Simulation summary

Crystal & Symmetry & Method & Largest shear thickness coupling k2 [%] & Largest clamped film e31f [C/m²] & Largest harvesting figure [GPa] \\
\hline
Al$_{2}$ZnGeN$_{4}$ & I-42m & r²SCAN & 1.3 & 0.45 & 2.5 \\
Na2Al2Si3O10·2H2O & Fdd2 & r²SCAN & 6.1 & 0.34 & 2.8 \\
cristobalite-type boron phosphate & I-4 & r²SCAN & 1.8 & 0.39 & 3.4 \\
TeSe$_{2}$ & P1 & r2SCAN+rVV10 and r2SCAN & 42.6 & 1.30 & 7.4 \\